DFT results

O vacancy defect near the polar-face SiO2/4H-SiC interface, model no. 3, 2.3 Å into the amorphous SiO2 from interface 2, the C face, (000-1), of 4H-SiC against SiO2, at a site bonded to 2 Si by HSE06 hybrid DFT (remark: one site in one model) -> net spin moment (charge state +2) 0.00 μB, shortest distance across the vacancy, Si-Si (charge state +2) 4.10 Å
near-interface Ga vacancy, Al2O3 on As-terminated (001) In0.5Ga0.5As, 8.3 Å into the In0.5Ga0.5As from interface 1, the upper As-terminated (001) face of In0.5Ga0.5As against Al2O3, at a site bonded to 4 As by HSE06 hybrid DFT (remark: one site in one model) -> net spin moment (charge state -2) 1 μB, shortest distance across the vacancy, As-As (charge state -2) 3.44 Å, largest Hirshfeld spin of one atom, on As (charge state -2) 0.52 μB
Pt on Si's site with added H near the interface of SiO2 on Si(001) (model 3), 3.4 Å into the Si from interface 1 by HSE06 hybrid DFT (remark: one site in one model) -> net spin moment (charge state -1) 0.00 μB